Calculated properties

Co₂YB₂ (I4/mmm, no. 139), (116) surface plane, no spin | DFT-r2SCAN | surface energy γ 2.31 J m⁻²
TlSbF₆ (R-3, no. 148), (3-1-21) surface plane | r2SCAN+rVV10 | surface energy γ 0.27 J m⁻²